DFT results

## an S vacancy with added 2 F near the interface of amorphous HfO2 on monolayer MoS2, 1.5 Å into the monolayer MoS2 from interface 1
HSE06+D3(BJ) results
remark: one site in one model; this method missed its lab check
isotropic hyperfine coupling constant A_iso of the 95Mo nucleus with the most spin density, charge state -1: 55.7 MHz